Computed values

tetragonal BaRhCu2Al2 (P4/nmm, No. 129) / DFT-r2SCAN / magnetic moment per atom 0.0 μB/atom
orthorhombic aluminum vanadate (AlVO4) (Cmcm, No. 63) / DFT-r2SCAN / volume per atom 11 Å^3/atom
triclinic CaHf4O9 (P1, No. 1), NSP calculation / DFT-r2SCAN / density ρ 8.95 g/cm³ / E_coh per atom 7.53 eV per atom
NiP2 (Pnnm), (101) surface, slab: large / the study of adsorption in HSE06+D4 (starting from r²SCAN's structures) / ΔE_ads(COOH) at the HSE06-D4 level -0.72 eV / ΔE_ads(HCOO) at the HSE06-D4 level -0.89 eV / ΔE_ad(COOH) − ΔE_ad(HCOO) from D4-corrected HSE06 0.17 eV
scheelite-type YVO4 (I41/a), ion: O, by: vacancy, directions: 3 / r²SCAN+U (on a learned potential's structures, which DFT didn't relax again where its forces were small, with any size correction from that potential's own relaxations) / 3D percolation barrier for vacancy-mediated O migration 1.16 eV
orthorhombic Zr2RhPt7 (Cmmm, No. 65) / DFT-r2SCAN / volume per atom 16 Å^3/atom
orthorhombic Co2Ni3P3 (Pbam, No. 55) / DFT-r2SCAN / density ρ 7.10 g/cm³ / E_hull (compound itself excluded from the hull) 145 meV atom⁻¹ / E_coh per atom 4.57 eV per atom / Fermi-level density of states 0.60 per eV per atom
spinel LiCo2O4 / DFT-r2SCAN / density ρ 5.04 g/cm³ / E_hull (compound itself excluded from the hull) -26 meV atom⁻¹ / E_coh per atom 4.72 eV per atom / Fermi-level density of states 0.60 per eV per atom